Compound; Symmetry; Theory; Computed band gap [eV]
LaLuN2; R-3m; HSE06; 0.84
InRu2Sc; Fm-3m; r2SCAN; 0.00
Li4HgSb2; R-3m; HSE06; 0.00
Pb2Li2Te3; R-3m; DD-r2SCANH with spin-orbit coupling; 0.96
Cs2Si2Se5; C2/c; HSE06; 3.54
CaBa2F6; I4/mmm; r2SCAN; 7.07
TlY2Te6; I4/mmm; r2SCAN+rVV10; 0.00
SnLiCl3; R-3; PBE; 3.22
ScZrON; P4/mmm; r2SCAN; 0.00
Ca7H12Cl2; P-6; GW (G₀W₀@r2SCAN); 6.07
Bi2InS4Cl; C2/m; HSE06; 2.42
LiI3·2H2O; P1; HSE06; 2.50